Computed values

Compound & Space group & Case & Method & Remark & Surface energy γ [J/m2] \\
\hline
ScZrGe4 & Amm2 & (010) surface, 7.6 Å film & LDA & doubtful: it includes the strain energy of another functional's geometry & 1.87 \\
tetragonal InAl$_{8}$ & No. 139 & (001) surface, film 4.0 angstroms in thickness & r²SCAN+SOC & - & 0.92 \\
orthorhombic ordered Si$_{0.5}$Ge$_{0.5}$O$_{2}$ & No. 65 & (010) surface, film 12.3 angstroms in thickness & SevenNet-l3i5 (machine-learned potential) & - & 1.04 \\
trigonal CaIn$_{2}$Ge$_{2}$ & No. 164 & (11$\bar{2}$0) surface, film 4.4 angstroms in thickness & optB88-vdW & doubtful: it includes the strain energy of another functional's geometry & 0.70 \\